Q: What does GW (G0W0@PBEsol) give for the (100) surface of RbCaF3 (space group P4/mbm) (12.5 Å film) (remark: doubtful)?
A: The calculated bandgap is 9.65 eV.
Experiment gives bulk RbCaF3 (perovskite, Pm-3m) a band gap of 10.8 eV (impurity luminescence excitation spectrum).

Q: What does PBEsol+DMFT give for HfZrCoAs (100) (space group No. 11) (d_slab = 9.9 Å)?
A: The calculated bandgap is 0.00 eV.